DFT results

trigonal Cu-Co-Ni compound CuCo₂Ni in P3m1, trigonal / DFT (PBEsol) (remark: doubtful) / mean density of states in a window of roughly ±0.2 eV centred on EF 0.766 states/eV per atom
orthorhombic ordered Hf₀.₂₅Zr₀.₇₅O₂ in Pmm2, orthorhombic, +1% biaxial strain in the (010) plane / DFT (PBE) / ΔE vs. the undeformed cell 1.638 meV/atom / mean in-plane stress σ∥ (positive = tensile) 2.225 GPa
Mg6Ho14Rh3Co in Cm / DFT (PBE) / cell length a 16.55 angstrom / b-axis length 9.601 angstrom / c-axis length 9.555 angstrom / β angle of the conventional unit cell 125.2 °
TaW in Cmmm, -1.5% uniaxial strain along [010] / DFT (r2SCAN) (remark: without LO-TO splitting) / top zone-centre optical mode 195 1/cm
HfZr2O6 in C2, +2.4% uniaxial strain along [100] / PET-OMat-S (machine-learned potential) / ΔE vs. the undeformed cell 1.662 meV/atom / stress along the uniaxial loading direction (positive for tension) 0.949 GPa
rhombohedral Li₂Sr₆SbAsO₁₂ in R3̄, rhombohedral / DFT (r2SCAN) / average volume per atom 13.6 Å3/atom
cubic ordered Ba₀.₅Ca₀.₅TiO₃ in Fm3̄m, cubic, on the lattice of BaSrTi2O6 / DFT (PBEsol) / Poisson's ratio (Hill) 0.237 / vL (polycrystal) 7.940 km s⁻¹ / S-wave velocity of the polycrystalline material 4.663 km s⁻¹ / elastic Debye temperature θD 669.1 K
trigonal Sn₃SeTe₂ in P3̄m1, trigonal, -0.75% biaxial strain in the (0001) plane / WC / ΔE vs. the undeformed cell 0.793 meV/atom / mean in-plane stress σ∥ (positive = tensile) -0.567 GPa
K2NiF4-type Ca₂SiO₄, -1% biaxial strain in the (110) plane / HSE06@PBE / calculated smallest valence-to-conduction band gap at the same k-point 7.203 eV
tetragonal Zr₂CN in P4/mmm, tetragonal, -1.5% biaxial strain in the (100) plane / DFT (PBE) / mean density of states in a window of roughly ±0.2 eV centred on EF 0.249 states/eV per atom / average Fermi velocity 8.100 10⁵ m/s / ΔE vs. the undeformed cell 9.521 meV/atom / mean in-plane stress σ∥ (positive = tensile) -8.081 GPa
orthorhombic manganese platinum telluride MnPtTe₂ in Pmma, orthorhombic / DFT (PBEsol) / average volume per atom 20.6 Å3/atom
tetragonal Fe-Co-Ni compound FeCoNi₆ in P4/mmm, tetragonal / DFT (PBEsol) / mass density 9.227 g cm⁻³ / average nearest-neighbor distance 2.454 angstrom / cell length a 3.475 angstrom / c-axis length 6.959 angstrom / average distance from the Fe site to its 12 nearest neighbors 2.462 angstrom
orthorhombic Tl-Cd compound TlCd in Pmma, orthorhombic, on the lattice of MgCd / DFT (PBEsol) / calculated bandgap energy 0.00 eV
As2Se3, sheet, -2.4% uniaxial strain along a shortest lattice vector / DFT-LDA / cell length a 3.600 angstrom / b-axis length 9.350 angstrom / average nearest-neighbor distance 2.493 angstrom / geometric thickness (center to center of the outermost atoms) 5.671 angstrom / minimum first-shell distance around Se 2.421 angstrom / maximum distance from Se to its first-shell neighbors 2.979 angstrom
SbI₃, isolated sheet / PET-MAD-S 1.6 (machine-learned potential) (remark: without LO-TO splitting) / top zone-centre optical mode 173 1/cm
trigonal HfSi₃O₈ in P3m1, trigonal / DFT (PBEsol) / ΔEf -2.79 eV atom⁻¹